DFT results

crystal	space group	system	method	remark	result
Sr-Ca-Pd-Ga compound SrCaPd2Ga	C2, monoclinic	m/n superlattice, m = 1, n = 1	GAM	doubtful: it includes the strain energy of another functional's geometry	ΔHf -0.5 eV atom⁻¹
Sn2Ge2SeSTe2	Pm, monoclinic	-	r²SCAN+rVV10	-	average bond length from Ge to its 3 closest atoms 2.638 angstrom